Computed values

P-4m2 CdZnTe2(112) [zincblende (110)] on F-43m InAs(110), fit 2
functional: r2SCAN+rVV10
work of separation W_sep: 1.06 J/m^2
shortest interatomic distance across the interface: 2.43 Å
interface dipole barrier: 0.08 eV

C2/c SrGeO₃(10-1) on a P4₂/mnm MgH₂(110) substrate
functional: r2SCAN+rVV10
ideal work of separation: 0.77 J/m^2
shortest interatomic distance across the interface: 2.00 Å
potential step due to the interface dipole: -1.17 eV

Pn-3m Cu2O(111) on I41/amd YVO4(110)
functional: r2SCAN+rVV10
ideal work of separation: 1.36 J/m^2
shortest interatomic distance across the interface: 1.85 Å
potential step due to the interface dipole: -0.01 eV

Fddd InOF(101) on an Imma Zn₂SnO₄(100) [spinel (110)] substrate
functional: r2SCAN+rVV10
ideal work of separation: 1.61 J/m^2
shortest interatomic distance across the interface: 1.98 Å
potential step due to the interface dipole: 0.58 eV